crystal  space group  case  theory  remark  result
CO2  Pa-3  +3% uniaxial strain along [110]  rev-vdW-DF2  -  elastic strain energy 0.069 meV/atom; uniaxial stress (tension positive) 0.310 GPa
CoIr₂PdSi₂  P3m1, No. 156  -3% biaxial (0001) strain at constant perpendicular cell length  hybrid DFT (HSE06)  doubtful  elastic strain energy 45.30 meV/atom; half-trace of the in-plane stress tensor (compression negative) -19.37 GPa
BiLa₃Se₂  P3̄m1, No. 164  +1.5% biaxial (0001) strain at constant perpendicular cell length  PET-OMAD-S (machine-learned potential)  -  elastic strain energy 5.371 meV/atom; half-trace of the in-plane stress tensor (compression negative) 1.803 GPa
IrSiTi  Pnma, No. 62  +1% strain along [001], no Poisson relaxation  PET-OMAD-S (machine-learned potential)  -  elastic strain energy 1.609 meV/atom; uniaxial stress (tension positive) 3.594 GPa
AlIn2Se3  P1  +1.2% uniaxial strain along [010]  rev-vdW-DF2  -  elastic strain energy 0.725 meV/atom; uniaxial stress (tension positive) 0.700 GPa
ordered HfS₁.₂Te₀.₈  P3m1, No. 156  ε_biax = +1.5% in the (0001) plane  r2SCAN+D3(BJ)  -  elastic strain energy 4.023 meV/atom; half-trace of the in-plane stress tensor (compression negative) 1.851 GPa
Ga2Se3  P61  +1% biaxial strain in the (10-10) plane  PET-OMat-S (machine-learned potential)  -  elastic strain energy 1.059 meV/atom; half-trace of the in-plane stress tensor (compression negative) 0.625 GPa
ordered Cd₀.₅Zn₀.₅S  P4̄m2, No. 115  ε_biax = -1.6% in the (110) plane  DFT (PBEsol)  -  elastic strain energy 2.704 meV/atom; half-trace of the in-plane stress tensor (compression negative) -1.146 GPa
In2Al5As6Sb  R3m  +1.5% uniaxial strain along [1-100]  DFT (r2SCAN)  -  elastic strain energy 1.722 meV/atom; uniaxial stress (tension positive) 1.471 GPa
Al₂La₃O₉Ti  P3̄m1, No. 164  ε_biax = -3% in the (112̄0) plane  MACE-MPA-0 (machine-learned potential)  -  elastic strain energy 25.65 meV/atom; half-trace of the in-plane stress tensor (compression negative) -12.35 GPa
MgCd4O5  I4/m  -1% uniaxial strain along [100]  MACE-MPA-0 (machine-learned potential)  -  elastic strain energy 0.491 meV/atom; uniaxial stress (tension positive) -1.240 GPa
face-centered cubic Rh  -  ε_biax = +1% in the (110) plane  SevenNet-0 (machine-learned potential)  -  elastic strain energy 2.881 meV/atom; half-trace of the in-plane stress tensor (compression negative) 3.221 GPa
LiH₄PCO₃  P2₁/c, No. 14  uniaxial strain ∥ [010]: -2.4%  r2SCAN+D3(BJ)-ATM  -  elastic strain energy 0.602 meV/atom; uniaxial stress (tension positive) -0.808 GPa
ordered WS₀.₇₅Se₁.₂₅  Pm, No. 6  +1.6% biaxial (001) strain at constant perpendicular cell length  PET-MAD-S 1.6+D3(BJ) (machine-learned potential)  -  elastic strain energy 8.278 meV/atom; half-trace of the in-plane stress tensor (compression negative) 4.094 GPa
Ag₄Se₈Sn₃  R3̄m, No. 166  ε_biax = -2.4% in the (112̄0) plane  MACE-MPA-0 (machine-learned potential)  -  elastic strain energy 1.840 meV/atom; half-trace of the in-plane stress tensor (compression negative) -1.654 GPa
BaCaS₄Sr₂  Cmmm, No. 65  ε_biax = -2% in the (001) plane  PET-OMat-S (machine-learned potential)  -  elastic strain energy 7.073 meV/atom; half-trace of the in-plane stress tensor (compression negative) -2.075 GPa